Relaxed structures from a DFT study of interstitial H in amorphous SnO2

They can include metastable forms and reference structures, such as a clean host or a free molecule. Learned potentials proposed many of the starting structures, and made any amorphous part.

A periodic cell (HO104Sn52, charge +1), relaxed in HSE06:
157
Lattice="12.7129 0 0 0 12.7129 0 0 0 12.7129" pbc="T T T"
H 0.33 0.578 0.093
O 3.148 5.022 0.099
O 11.281 11.996 0.091
O 11.186 7.047 0.229
O 3.522 8.196 0.433
O 8.694 8.422 0.518
O 11.046 2.199 0.612
Sn 1.065 5.248 0.554
Sn 9.922 0.603 0.685
O 0.621 8.745 0.714
O 0.831 0.989 0.811
Sn 12.416 10.543 0.836
O 3.809 11.25 0.847
O 8.425 11.593 0.81
Sn 3.606 3.181 1.017
O 5.925 9.699 0.998
O 8.149 1.47 1.266
O 1.544 3.465 1.256
Sn 7.764 3.431 1.376
Sn 2.31 12.45 1.399
O 5.667 3.148 1.546
O 6.48 6.6 1.485
Sn 12.54 2.587 1.772
Sn 10.15 8.036 1.836
O 9.362 6.102 1.921
Sn 2.104 8.25 1.923
O 12.134 4.551 2.134
O 1.762 6.311 2.21
O 11.006 9.902 2.193
O 3.204 1.446 2.278
O 1.004 11.174 2.292
Sn 4.836 10.629 2.5
O 9.514 3.403 2.623
O 5.923 12.265 2.645
Sn 7.859 12.361 2.581
O 10.045 0.002 2.715
O 3.706 4.412 2.763
O 7.22 4.491 3.044
O 3.268 9.412 2.975
Sn 7.674 6.541 3.066
O 8.563 8.364 3.17
Sn 10.594 5.181 3.274
O 11.353 7.07 3.291
O 3.163 11.882 3.394
O 0.018 1.769 3.476
Sn 5.413 3.853 3.547
O 0.882 8.752 3.493
O 8.568 10.892 3.835
Sn 10.677 11.07 3.918
O 7.871 1.005 4.041
Sn 2.375 5.413 4.057
O 5.614 9.976 4.211
Sn 3.667 0.873 4.255
Sn 9.394 2.352 4.27
Sn 1.684 10.44 4.252
O 5.249 2.077 4.396
O 6.533 7.476 4.444
O 9.021 5.917 4.507
Sn 7.504 9.351 4.626
O 12.643 11.699 4.564
O 3.636 6.715 4.752
O 10.728 3.862 4.87
O 0.713 5.981 4.947
Sn 12.494 7.735 4.871
O 11.106 9.286 4.908
O 2.747 3.737 5.062
Sn 0.009 0.935 5.212
O 10.622 1.176 5.267
O 5.707 4.695 5.336
O 2.075 1.17 5.476
O 7.944 2.854 5.562
O 5.012 12.616 5.622
Sn 6.666 1.116 5.697
Sn 5.277 6.693 5.842
O 2.908 10.67 5.771
O 0.854 9.048 6.043
O 10.246 11.398 5.954
O 8.742 8.622 6.06
Sn 4.828 10.543 6.081
O 6.87 10.605 6.252
O 12.687 2.751 6.354
Sn 9.03 6.66 6.375
O 11.112 6.901 6.398
Sn 1.935 3.013 6.67
O 7.114 6.222 6.748
O 5.169 8.547 6.679
O 8.109 0.201 6.803
Sn 7.178 4.202 6.79
Sn 10.409 9.583 6.783
Sn 10.99 3.784 6.881
O 12.23 0.232 7.129
Sn 10.133 0.364 7.079
O 9.239 4.786 7.104
O 6.073 2.326 7.202
O 4.468 5.899 7.586
O 9.986 2.301 7.784
O 1.836 4.566 7.808
Sn 1.146 9.216 8.034
Sn 7.682 11.214 7.972
O 11.744 9.003 8.142
Sn 2.563 6.289 8.174
O 3.003 8.274 8.195
O 4.619 10.651 8.214
O 2.024 1.826 8.281
O 0.766 7.146 8.259
O 9.351 10.273 8.285
O 11.79 4.81 8.43
Sn 11.495 6.916 8.42
O 9.424 7.395 8.391
O 1.508 11.15 8.519
O 6.818 4.229 8.747
Sn 4.971 8.66 8.728
Sn 0.493 0.511 8.831
O 6.868 9.587 8.951
O 6.648 12.551 8.974
O 9.82 12.703 9.016
O 6.294 7.14 9.147
Sn 6.131 2.164 9.198
Sn 5.358 5.355 9.496
O 11.895 1.913 9.64
O 4.527 0.972 9.728
Sn 8.063 8.162 9.725
O 4.595 3.433 9.752
Sn 5.04 11.789 9.84
Sn 9.703 1.892 9.873
O 3.431 5.948 9.945
O 12.252 11.787 10.023
O 7.782 2.163 10.197
Sn 12.362 3.776 10.195
Sn 2.938 2.19 10.312
O 1.032 9.115 10.256
O 1.737 0.475 10.406
O 11.505 6.758 10.402
O 1.523 3.56 10.624
O 10.319 3.82 10.569
Sn 1.47 11.091 10.576
O 4.306 8.431 10.724
O 3.48 10.973 10.811
O 8.914 10.223 10.899
Sn 10.507 11.419 10.85
O 8.726 6.59 10.995
O 9.686 0.554 11.405
O 6.938 8.419 11.445
O 6 10.974 11.421
O 5.588 5.87 11.52
Sn 12.586 8.028 11.598
Sn 10.277 5.532 11.802
Sn 3.631 6.681 11.781
O 11.534 9.726 11.823
O 1.423 6.724 11.94
O 12.191 4.669 12.061
O 3.539 1.982 12.203
Sn 4.495 9.829 12.198
Sn 7.289 6.668 12.449
Sn 7.666 10.03 12.507
O 1.295 11.332 12.521
O 8.359 4.7 12.669

A periodic cell (HO104Sn52, charge +1), relaxed in r2SCAN:
157
Lattice="12.7129 0 0 0 12.7129 0 0 0 12.7129" pbc="T T T"
O 3.042 5.01 0.086
O 11.216 7.006 0.227
O 9.194 8.893 0.317
O 3.311 8.319 0.366
O 11.12 2.096 0.515
Sn 9.912 0.544 0.564
Sn 0.933 5.223 0.611
O 0.256 8.933 0.615
O 8.344 11.721 0.748
O 3.86 11.217 0.883
Sn 3.549 3.169 0.955
O 5.964 9.683 1.034
O 1.47 3.298 1.054
Sn 12.49 10.939 1.083
O 8.129 1.52 1.159
Sn 7.698 3.436 1.348
O 6.518 6.732 1.404
O 5.589 3.167 1.54
O 0.472 0.357 1.641
Sn 2.349 12.35 1.565
Sn 12.58 2.344 1.766
O 9.37 6.203 1.829
Sn 10.234 8.156 1.814
Sn 1.893 8.591 1.835
O 12.155 4.53 2.014
O 1.695 6.456 2.109
O 1.401 10.597 2.201
O 3.189 1.481 2.269
O 11.104 10.026 2.336
O 9.504 3.49 2.523
Sn 7.865 12.467 2.54
O 9.995 0.115 2.614
Sn 4.878 10.621 2.566
O 3.664 4.564 2.69
O 5.94 12.299 2.679
O 7.162 4.548 3
Sn 7.689 6.592 2.999
O 8.536 8.462 3.041
O 3.567 9.049 2.999
Sn 10.641 5.221 3.158
O 11.365 7.146 3.245
O 3.33 11.837 3.383
Sn 5.333 3.91 3.528
O 12.666 2.372 3.682
O 1.132 8.467 3.711
O 8.586 10.987 3.832
Sn 2.261 5.49 3.922
O 7.848 1.126 3.985
Sn 10.657 11.191 3.96
Sn 3.712 0.838 4.227
Sn 9.378 2.466 4.199
O 12.431 11.984 4.226
O 5.704 10.059 4.313
O 5.227 2.133 4.404
O 9.048 5.996 4.435
O 6.532 7.514 4.408
Sn 7.58 9.402 4.611
O 10.677 3.964 4.829
O 0.568 5.835 4.859
O 3.454 6.918 4.942
Sn 12.44 7.661 4.916
Sn 2.7 8.86 4.88
O 2.824 3.902 5.014
Sn 12.698 1.013 5.082
O 11.333 9.361 5.058
O 10.558 1.249 5.202
O 5.664 4.786 5.306
O 2.085 1.239 5.385
O 7.919 2.958 5.513
Sn 6.685 1.209 5.674
O 5.054 12.679 5.695
O 3.161 10.464 5.832
Sn 5.341 6.731 5.874
O 8.841 8.62 5.987
O 10.133 11.392 6.013
Sn 5.062 10.672 6.231
Sn 9.066 6.655 6.343
O 1.187 8.476 6.256
O 12.674 2.742 6.385
O 11.161 6.799 6.399
O 7.068 10.631 6.369
Sn 1.947 3.058 6.556
O 5.213 8.566 6.705
O 8.084 0.308 6.814
Sn 11.007 3.821 6.825
Sn 7.18 4.236 6.825
O 7.142 6.261 6.763
Sn 10.439 9.6 6.834
O 12.204 0.21 7.031
Sn 10.118 0.446 6.992
O 9.238 4.798 7.104
O 6.054 2.411 7.186
O 4.483 5.91 7.584
O 1.758 4.63 7.674
O 9.954 2.341 7.756
O 11.838 8.956 8.096
Sn 7.84 11.323 8.133
O 2.033 1.863 8.19
Sn 2.55 6.285 8.174
Sn 1.191 9.169 8.222
O 3.056 8.265 8.258
O 4.632 10.665 8.282
O 11.791 4.798 8.402
Sn 11.51 6.873 8.444
O 9.461 7.399 8.357
O 9.414 10.137 8.429
O 1.545 11.141 8.516
O 0.79 7.117 8.626
Sn 0.483 0.542 8.723
O 6.849 4.262 8.792
Sn 5.019 8.665 8.785
O 9.65 12.641 8.901
O 6.884 9.617 8.951
O 6.628 12.611 9.002
Sn 6.113 2.168 9.184
O 6.338 7.143 9.206
Sn 5.333 5.367 9.489
O 11.856 1.908 9.561
O 4.476 0.987 9.659
O 4.566 3.452 9.684
Sn 8.138 8.249 9.74
Sn 9.665 1.949 9.827
O 3.398 5.94 9.948
Sn 5.024 11.823 9.887
O 12.213 11.795 9.925
Sn 2.911 2.232 10.239
O 7.747 2.17 10.227
Sn 12.336 3.769 10.166
O 1.69 0.54 10.332
O 11.472 6.647 10.41
O 1.005 9.207 10.368
O 1.524 3.629 10.512
O 10.267 3.824 10.52
Sn 1.451 11.209 10.602
Sn 10.409 11.394 10.618
O 4.344 8.402 10.769
O 8.658 10.443 10.783
O 3.455 10.983 10.827
O 8.733 6.599 10.982
O 11.019 9.373 11.169
O 9.734 0.567 11.286
O 5.476 5.784 11.529
O 7.024 8.404 11.526
O 5.968 10.983 11.452
Sn 12.52 8.011 11.563
Sn 10.266 5.514 11.801
Sn 3.47 6.701 11.792
H 10.296 9.165 11.842
O 12.146 4.607 12.03
O 1.338 6.728 11.958
O 3.545 1.98 12.122
Sn 4.472 9.829 12.232
Sn 7.174 6.515 12.312
Sn 7.64 10.101 12.527
O 1.296 11.47 12.528
O 8.278 4.679 12.61
O 11.042 11.653 12.66

A periodic cell (HO104Sn52, charge +1), relaxed in HSE06:
157
Lattice="12.7129 0 0 0 12.7129 0 0 0 12.7129" pbc="T T T"
O 3.035 5.024 0.107
O 11.177 7.018 0.203
O 9.21 8.95 0.323
O 3.303 8.321 0.355
Sn 9.901 0.564 0.589
O 11.109 2.105 0.603
Sn 0.928 5.233 0.628
O 0.262 8.925 0.616
O 8.332 11.741 0.754
O 3.861 11.211 0.882
Sn 3.541 3.172 0.971
O 5.972 9.699 0.989
O 1.47 3.317 1.071
Sn 12.497 10.928 1.056
O 8.13 1.53 1.204
Sn 7.671 3.431 1.381
O 6.527 6.758 1.403
O 0.51 0.364 1.613
O 5.568 3.163 1.567
Sn 2.358 12.334 1.577
Sn 12.61 2.33 1.783
O 9.36 6.218 1.834
Sn 10.21 8.165 1.814
Sn 1.896 8.593 1.83
O 12.145 4.546 2.009
O 1.703 6.459 2.118
O 1.398 10.596 2.182
O 3.191 1.471 2.272
O 11.117 10.025 2.327
O 9.99 0.093 2.623
O 9.459 3.51 2.566
Sn 4.898 10.61 2.551
Sn 7.881 12.451 2.559
O 3.656 4.551 2.716
O 5.966 12.268 2.681
O 7.113 4.569 2.998
Sn 7.679 6.593 3
O 8.528 8.453 3.044
O 3.564 9.063 2.988
Sn 10.629 5.225 3.146
O 11.344 7.152 3.245
O 3.355 11.837 3.373
Sn 5.314 3.896 3.555
O 12.67 2.363 3.687
O 1.14 8.474 3.703
O 8.606 10.965 3.836
Sn 2.272 5.507 3.933
Sn 10.675 11.197 3.941
O 7.866 1.103 4.016
Sn 3.711 0.829 4.232
Sn 9.368 2.479 4.227
O 12.425 12.02 4.221
O 5.726 10.043 4.301
O 5.221 2.119 4.419
O 9.039 5.993 4.421
O 6.546 7.503 4.43
Sn 7.594 9.393 4.613
O 10.672 3.981 4.833
O 0.588 5.872 4.852
O 3.473 6.931 4.928
Sn 12.441 7.673 4.901
Sn 2.702 8.856 4.867
O 2.812 3.932 5.041
O 11.345 9.367 5.048
Sn 12.69 1.027 5.099
O 10.556 1.287 5.233
O 5.657 4.779 5.325
O 2.09 1.258 5.374
O 7.899 2.954 5.517
Sn 6.698 1.183 5.691
O 5.074 12.657 5.685
O 3.196 10.44 5.816
Sn 5.344 6.723 5.887
O 8.866 8.614 5.976
O 10.181 11.417 5.98
O 1.193 8.488 6.242
Sn 5.083 10.651 6.219
Sn 9.071 6.647 6.315
O 12.676 2.764 6.377
O 11.152 6.802 6.391
O 7.071 10.594 6.388
Sn 1.938 3.066 6.56
O 5.201 8.545 6.72
O 8.088 0.268 6.832
Sn 11.001 3.817 6.824
Sn 7.176 4.234 6.826
O 7.15 6.254 6.759
Sn 10.444 9.628 6.808
O 12.207 0.243 7.044
Sn 10.111 0.44 7.004
O 9.231 4.796 7.082
O 6.075 2.384 7.193
O 4.459 5.903 7.588
O 1.763 4.63 7.681
O 9.961 2.35 7.754
O 11.827 8.937 8.055
O 2.03 1.864 8.181
Sn 2.539 6.28 8.185
Sn 1.177 9.152 8.212
Sn 7.831 11.27 8.173
O 9.439 7.375 8.347
O 3.043 8.251 8.28
O 4.677 10.643 8.284
O 11.774 4.805 8.401
Sn 11.503 6.879 8.423
O 9.467 10.217 8.391
O 1.529 11.101 8.515
O 0.778 7.112 8.597
Sn 0.474 0.568 8.734
O 6.808 4.26 8.775
Sn 5.001 8.657 8.788
O 6.929 9.522 8.943
O 9.702 12.707 8.928
O 6.622 12.569 8.998
Sn 6.111 2.155 9.178
O 6.275 7.089 9.192
Sn 5.284 5.327 9.492
O 11.871 1.937 9.552
O 4.495 0.98 9.683
O 4.555 3.424 9.673
Sn 8.05 8.041 9.691
Sn 9.672 1.963 9.818
Sn 5.011 11.814 9.883
O 12.227 11.826 9.938
O 3.376 5.936 9.96
Sn 2.91 2.217 10.244
O 7.752 2.17 10.183
Sn 12.346 3.78 10.156
O 1.718 0.519 10.302
O 11.445 6.692 10.39
O 0.978 9.197 10.357
O 1.52 3.6 10.496
O 10.284 3.828 10.529
Sn 1.445 11.193 10.584
Sn 10.423 11.466 10.643
O 4.369 8.39 10.777
O 8.652 10.629 10.782
O 3.45 10.964 10.814
O 8.694 6.486 10.96
O 11.034 9.432 11.202
O 9.79 0.647 11.316
O 5.958 10.944 11.411
O 5.461 5.784 11.519
O 7.111 8.365 11.508
Sn 12.499 8.027 11.565
Sn 10.286 5.522 11.773
Sn 3.451 6.7 11.799
H 10.301 9.221 11.857
O 12.162 4.641 12.004
O 1.319 6.737 11.976
O 3.544 2.019 12.122
Sn 4.469 9.827 12.227
Sn 7.16 6.471 12.325
Sn 7.665 10.13 12.472
O 1.294 11.451 12.507
O 8.241 4.664 12.654
O 11.053 11.7 12.682

A periodic cell (HO104Sn52, charge +1), relaxed in r2SCAN:
157
Lattice="12.7129 0 0 0 12.7129 0 0 0 12.7129" pbc="T T T"
O 3.025 5.081 0.005
O 11.082 6.997 0.22
O 11.041 11.928 0.202
O 11.347 2.129 0.423
O 5.703 3.663 0.436
O 3.345 8.316 0.386
O 8.662 8.476 0.481
Sn 9.892 0.818 0.64
Sn 0.901 5.347 0.603
O 0.341 8.633 0.694
Sn 12.221 10.482 0.83
O 8.376 11.677 0.82
O 3.689 11.077 0.884
O 8.032 1.648 0.994
Sn 3.625 3.391 0.951
O 5.914 9.702 1.044
Sn 7.674 3.574 1.242
O 6.441 6.618 1.437
O 1.614 3.641 1.469
Sn 2.108 12.125 1.469
Sn 12.675 2.537 1.782
Sn 10.043 7.987 1.846
O 9.223 6.085 1.936
Sn 1.938 8.589 1.887
O 1.294 1.041 2.015
O 12.073 4.582 1.996
O 1.698 6.523 2.08
O 1.085 10.555 2.167
O 10.917 9.835 2.295
O 9.396 3.476 2.507
O 4.165 2.299 2.603
Sn 4.839 10.648 2.551
O 5.898 12.32 2.597
Sn 7.845 12.41 2.585
O 9.816 0.438 2.662
O 3.911 4.986 2.651
O 6.83 4.329 2.933
Sn 7.506 6.443 3.091
O 3.514 9.139 3.06
Sn 10.525 5.118 3.205
O 8.447 8.322 3.151
O 3.295 12.023 3.2
O 11.246 7.043 3.31
O 11.93 2.105 3.513
Sn 5.028 3.816 3.811
Sn 2.352 5.566 3.828
O 1.139 8.442 3.758
O 8.665 10.938 3.863
O 7.724 1.082 3.995
Sn 9.496 2.197 4.035
Sn 10.712 10.904 4.099
O 12.361 11.931 4.136
Sn 3.828 0.89 4.188
O 5.729 10.096 4.275
O 8.875 5.815 4.486
O 6.432 7.485 4.467
Sn 7.552 9.351 4.641
O 10.599 3.877 4.835
O 0.647 5.754 4.77
O 5.164 2.178 4.917
O 2.959 3.907 4.868
Sn 12.451 7.534 4.891
Sn 12.624 0.983 4.999
O 3.464 6.922 5.014
Sn 2.682 8.819 4.976
O 11.332 9.225 5.138
O 2.035 1.308 5.161
O 10.524 1.122 5.33
O 5.731 4.769 5.415
O 8.05 2.841 5.57
O 3.166 10.505 5.747
O 5.119 12.6 5.653
Sn 6.759 1.184 5.779
Sn 5.364 6.694 5.979
O 8.837 8.521 5.954
O 12.706 2.74 6.217
Sn 5.065 10.658 6.224
O 10.197 11.219 6.165
Sn 9.073 6.559 6.342
O 1.147 8.425 6.294
Sn 1.991 3.028 6.438
O 11.201 6.677 6.353
O 7.073 10.534 6.405
O 5.181 8.574 6.718
O 8.145 0.182 6.835
Sn 10.989 3.709 6.798
Sn 7.255 4.152 6.848
O 7.176 6.206 6.842
O 12.263 0.194 7.013
Sn 10.367 9.399 6.957
Sn 10.175 0.312 7.09
O 9.285 4.737 7.186
O 6.19 2.356 7.336
O 1.787 4.674 7.43
O 4.512 5.879 7.648
O 9.993 2.238 7.808
O 2.069 1.853 8.092
Sn 2.577 6.226 8.201
O 3.04 8.232 8.226
O 11.834 8.876 8.175
Sn 7.824 11.327 8.173
O 9.542 7.38 8.254
Sn 1.18 9.121 8.252
O 4.54 10.709 8.265
O 11.836 4.698 8.383
Sn 11.549 6.753 8.403
O 9.22 9.914 8.494
O 1.516 11.113 8.513
Sn 0.553 0.543 8.687
O 0.809 7.036 8.667
O 6.887 4.276 8.843
Sn 4.975 8.715 8.785
O 9.635 12.502 8.975
O 6.608 12.642 9.014
O 6.347 7.24 9.149
O 6.762 9.765 9.078
Sn 6.149 2.215 9.32
O 11.896 1.87 9.581
Sn 5.433 5.43 9.555
Sn 8.135 8.361 9.682
O 4.512 1.028 9.813
Sn 9.69 1.931 9.842
O 4.627 3.496 9.861
Sn 5.012 11.833 9.886
O 3.457 5.937 9.961
O 12.217 11.822 9.953
Sn 12.354 3.725 10.188
O 1.74 0.54 10.306
Sn 2.949 2.248 10.344
O 7.802 2.174 10.318
O 1.565 3.662 10.395
O 11.387 6.737 10.386
O 1.044 9.182 10.367
O 10.29 3.825 10.508
Sn 1.422 11.202 10.594
O 4.256 8.452 10.726
O 8.698 6.753 10.895
O 8.823 10.366 10.925
O 3.424 11.023 10.863
Sn 10.504 11.451 10.892
O 9.76 0.624 11.35
O 6.869 8.559 11.433
Sn 12.488 8.006 11.542
O 5.934 11.103 11.523
O 5.58 5.928 11.577
Sn 10.204 5.542 11.725
O 11.422 9.723 11.745
Sn 3.482 6.764 11.768
O 1.324 6.725 11.85
O 12.171 4.664 11.997
Sn 4.487 9.824 12.211
O 3.288 2.022 12.298
Sn 7.313 6.845 12.427
O 8.368 4.849 12.545
Sn 7.605 10.133 12.538
O 1.043 11.498 12.522
H 5.67 4.463 12.559

A periodic cell (HO104Sn52, charge +1), relaxed in HSE06:
157
Lattice="12.7129 0 0 0 12.7129 0 0 0 12.7129" pbc="T T T"
O 3.044 5.106 0.032
O 11.062 7.013 0.212
O 11.025 11.936 0.234
O 3.329 8.327 0.378
O 11.378 2.125 0.452
O 5.706 3.696 0.457
O 8.655 8.49 0.5
Sn 9.89 0.862 0.636
Sn 0.903 5.348 0.613
O 0.341 8.639 0.703
Sn 12.217 10.486 0.834
O 8.359 11.684 0.825
O 8.063 1.725 0.91
Sn 3.63 3.395 0.941
O 3.693 11.083 0.883
O 5.902 9.703 1.008
Sn 7.685 3.611 1.235
O 1.612 3.631 1.41
O 6.485 6.619 1.434
Sn 2.109 12.103 1.475
Sn 12.704 2.526 1.797
Sn 10.04 7.981 1.851
Sn 1.933 8.577 1.89
O 1.341 1.046 1.96
O 12.091 4.575 2.011
O 9.241 6.088 1.959
O 1.7 6.514 2.096
O 1.077 10.553 2.164
O 10.931 9.816 2.308
O 9.381 3.489 2.534
Sn 4.853 10.641 2.539
O 9.784 0.498 2.643
O 4.149 2.322 2.605
O 5.952 12.268 2.58
Sn 7.886 12.358 2.617
O 3.905 4.986 2.683
O 6.827 4.342 2.928
Sn 7.521 6.446 3.097
O 3.499 9.159 3.051
Sn 10.536 5.109 3.21
O 8.453 8.319 3.164
O 3.33 12.049 3.18
O 11.247 7.033 3.328
O 11.989 2.107 3.529
Sn 5.037 3.814 3.806
O 1.139 8.44 3.762
Sn 2.37 5.573 3.852
O 8.711 10.912 3.879
O 7.721 1.046 4.009
Sn 9.453 2.203 4.047
Sn 10.745 10.847 4.132
Sn 3.795 0.91 4.194
O 12.334 11.942 4.154
O 5.746 10.081 4.265
O 8.882 5.818 4.488
O 6.448 7.472 4.48
Sn 7.558 9.335 4.652
O 10.592 3.865 4.837
O 0.673 5.77 4.785
O 5.163 2.165 4.892
O 2.936 3.901 4.884
Sn 12.459 7.523 4.901
Sn 12.604 0.986 5.022
O 3.477 6.94 5.006
Sn 2.679 8.82 4.968
O 2.018 1.312 5.165
O 11.34 9.199 5.17
O 10.507 1.132 5.326
O 5.708 4.765 5.422
O 8.018 2.837 5.556
O 5.115 12.592 5.644
O 3.19 10.489 5.73
Sn 6.744 1.166 5.775
Sn 5.366 6.694 5.987
O 8.849 8.507 5.954
O 12.69 2.75 6.226
Sn 5.075 10.651 6.216
O 10.22 11.201 6.184
Sn 9.078 6.546 6.338
O 1.158 8.434 6.293
Sn 1.963 3.037 6.443
O 11.202 6.665 6.361
O 7.074 10.513 6.408
O 5.17 8.567 6.724
O 8.132 0.157 6.821
Sn 10.975 3.704 6.802
Sn 7.238 4.147 6.836
O 7.179 6.192 6.824
O 12.243 0.218 7.025
Sn 10.353 9.386 6.979
Sn 10.153 0.308 7.079
O 9.27 4.721 7.167
O 6.194 2.345 7.325
O 1.819 4.67 7.45
O 4.507 5.897 7.658
O 9.995 2.231 7.803
O 2.04 1.849 8.075
Sn 2.58 6.225 8.222
O 9.537 7.364 8.246
O 11.829 8.853 8.16
Sn 7.821 11.317 8.184
O 3.033 8.225 8.257
Sn 1.172 9.105 8.255
O 4.549 10.699 8.259
O 11.816 4.696 8.391
Sn 11.549 6.747 8.402
O 9.198 9.891 8.503
O 1.478 11.086 8.52
O 0.806 7.029 8.645
Sn 0.531 0.561 8.697
O 6.853 4.274 8.817
Sn 4.969 8.713 8.784
O 9.622 12.507 8.956
O 6.59 12.618 8.998
O 6.333 7.231 9.14
O 6.763 9.74 9.06
Sn 6.133 2.216 9.299
O 11.888 1.884 9.575
Sn 5.424 5.427 9.559
Sn 8.109 8.323 9.649
O 4.507 1.026 9.793
Sn 9.687 1.93 9.827
O 4.619 3.489 9.842
Sn 4.994 11.831 9.872
O 3.459 5.94 9.976
O 12.207 11.843 9.976
Sn 12.341 3.726 10.198
O 1.745 0.53 10.283
Sn 2.947 2.242 10.338
O 7.799 2.163 10.254
O 1.544 3.625 10.39
O 11.394 6.757 10.382
O 1.015 9.179 10.366
O 10.291 3.821 10.52
Sn 1.404 11.197 10.588
O 4.278 8.451 10.737
O 3.407 11.017 10.848
O 8.709 6.763 10.887
O 8.83 10.432 10.941
Sn 10.511 11.473 10.934
O 9.801 0.655 11.346
O 6.916 8.564 11.41
O 5.916 11.085 11.491
O 5.593 5.945 11.568
Sn 12.484 8.011 11.559
Sn 10.211 5.559 11.71
Sn 3.487 6.771 11.777
O 11.431 9.737 11.764
O 1.321 6.731 11.877
O 12.169 4.693 11.987
Sn 4.469 9.838 12.204
O 3.33 2.051 12.272
Sn 7.331 6.866 12.422
Sn 7.607 10.147 12.521
O 1.043 11.483 12.522
H 5.67 4.489 12.582
O 8.392 4.893 12.559

A periodic cell (HO104Sn52, charge -1), relaxed in r2SCAN:
157
Lattice="12.7129 0 0 0 12.7129 0 0 0 12.7129" pbc="T T T"
O 3.055 5.03 0.082
O 11.007 7.016 0.223
O 11.053 2.195 0.412
O 3.308 8.331 0.394
Sn 9.847 0.641 0.526
O 8.551 8.421 0.529
Sn 0.979 5.237 0.596
O 0.298 8.626 0.732
Sn 12.315 10.579 0.765
O 8.289 11.664 0.778
Sn 3.496 3.114 0.876
O 1.418 3.272 0.853
O 3.73 11.189 0.919
O 8.075 1.529 1.126
O 5.861 9.679 1.052
Sn 7.797 3.479 1.325
O 5.597 3.278 1.391
O 0.46 0.496 1.502
O 6.46 6.387 1.608
Sn 2.166 12.275 1.597
Sn 12.538 2.394 1.674
Sn 10.018 8.022 1.841
Sn 1.911 8.576 1.906
O 12.194 4.578 1.951
O 9.234 6.076 1.998
O 1.782 6.437 2.148
O 1.159 10.559 2.139
O 3.235 1.418 2.191
O 10.902 9.927 2.161
O 9.935 0.097 2.548
O 9.688 3.383 2.506
Sn 4.827 10.649 2.579
Sn 7.836 12.514 2.582
O 3.457 4.269 2.678
O 5.885 12.354 2.68
Sn 10.667 5.176 3.139
O 3.536 9.074 3.063
O 7.354 4.115 3.158
O 8.466 8.334 3.18
Sn 5.319 3.895 3.328
Sn 7.521 6.43 3.3
O 11.307 7.108 3.255
O 3.246 11.816 3.401
O 0.075 2.466 3.586
O 1.122 8.445 3.758
O 8.591 10.983 3.794
Sn 10.68 11.191 3.829
O 7.772 1.205 4.045
Sn 2.315 5.493 3.959
Sn 3.792 0.847 4.125
O 12.426 12.044 4.127
Sn 9.242 2.612 4.274
O 5.602 5.561 4.288
O 5.726 10.081 4.294
O 5.19 2.269 4.489
O 8.995 5.88 4.564
Sn 7.628 9.442 4.684
O 10.713 4.006 4.837
O 0.57 5.809 4.86
O 6.77 7.61 4.851
Sn 12.394 7.63 4.91
Sn 0.006 1.095 4.967
O 10.55 1.295 5.045
Sn 2.663 8.857 4.963
O 11.331 9.377 4.993
O 3.381 6.957 5.074
O 3.06 4.107 5.205
O 2.161 1.316 5.273
O 5.085 0.009 5.675
Sn 6.632 1.371 5.824
O 7.964 3.001 5.77
O 3.164 10.488 5.847
O 10.16 11.418 5.915
Sn 5.354 6.658 5.966
O 8.904 8.614 6.057
O 0.119 2.815 6.245
Sn 5.074 10.687 6.205
O 1.092 8.53 6.268
Sn 8.91 6.615 6.415
O 11.122 6.767 6.396
O 7.074 10.629 6.39
Sn 2.092 3.043 6.537
O 5.179 8.562 6.736
O 8.091 0.307 6.774
Sn 10.15 0.491 6.849
Sn 11.253 3.936 6.766
O 7.087 5.749 6.778
Sn 10.462 9.657 6.801
O 12.268 0.25 6.907
O 9.483 4.855 7.311
O 6.042 2.525 7.421
O 10.337 2.362 7.597
Sn 7.708 3.901 7.569
O 4.455 5.814 7.58
O 1.768 4.556 7.733
O 2.045 1.821 8.142
O 11.784 8.954 8.114
Sn 7.871 11.386 8.124
Sn 2.526 6.251 8.158
O 3.022 8.244 8.199
Sn 1.156 9.129 8.236
O 4.635 10.727 8.264
Sn 11.447 6.88 8.421
O 9.354 7.368 8.383
O 9.432 10.196 8.41
O 11.902 4.836 8.452
O 1.511 11.12 8.473
Sn 0.506 0.488 8.638
O 0.748 7.086 8.591
Sn 4.97 8.73 8.784
O 9.803 12.674 8.79
O 8.142 2.341 8.896
O 6.878 9.686 8.977
O 6.272 7.193 9.111
O 6.74 12.608 9.17
O 6.911 4.377 9.349
O 4.421 0.97 9.501
Sn 6.133 2.212 9.519
O 11.964 1.887 9.613
Sn 5.29 5.426 9.586
Sn 9.881 1.883 9.682
O 4.477 3.507 9.671
Sn 8.052 8.251 9.77
O 12.191 11.78 9.871
Sn 5.034 11.866 9.886
O 3.374 6.016 9.957
Sn 2.904 2.211 10.165
Sn 12.375 3.786 10.195
O 1.666 0.512 10.285
O 1.041 9.16 10.334
O 11.317 6.815 10.395
O 1.549 3.618 10.524
O 10.285 3.81 10.468
Sn 1.424 11.189 10.562
O 4.225 8.495 10.729
Sn 10.457 11.342 10.72
O 3.437 11.059 10.822
O 8.803 10.211 10.894
O 8.609 6.652 11.006
O 9.527 0.586 11.209
H 6.528 1.975 11.172
O 6.809 8.475 11.47
O 5.929 11.048 11.505
O 5.473 5.995 11.622
Sn 12.485 7.991 11.584
Sn 10.178 5.521 11.739
O 11.444 9.703 11.692
Sn 3.48 6.742 11.818
O 1.324 6.7 11.901
O 3.581 1.95 12.034
O 12.126 4.738 11.97
Sn 4.402 9.876 12.226
Sn 7.211 6.756 12.535
Sn 7.551 10.082 12.537
O 1.212 11.329 12.488
O 8.334 4.726 12.591
O 11.057 11.903 12.652
